First-principles data

formula	symmetry	theory	enthalpy of mixing ΔH_mix from the Pbam end members CaGe2O5 and MgGe2O5 [meV/atom]
CaMg3Ge8O20	Pm	SevenNet-0 (machine-learned potential)	4.135